Computed values

compound & case & functional & remark & initial-state Zn 1s binding energy relative to the average for zinc in the defect-free film [eV] & Zn 1s binding energy shift in the initial-state approximation, relative to the same atom without the defect [eV] \\
\hline
non-crystalline InGaZnO$_4$ formed by cooling at 3 kelvin per picosecond & Zn atom (bonded to 4 O; 3.36 Å from the defect) at an O vacancy holding one H (charge +1; as H on metal; the missing O was bonded to 2 In and 1 Zn; nearest metals Zn at 1.8 Å, In at 2.1 Å, In at 2.1 Å, Ga at 3.3 Å and Zn at 3.5 Å) & r2SCAN & not checked against measurements; a learned potential made the glass; without the cell's charged background, about 0.2 eV higher per unit of positive charge; with the core hole its sign may differ & 0.65 & 0.10 \\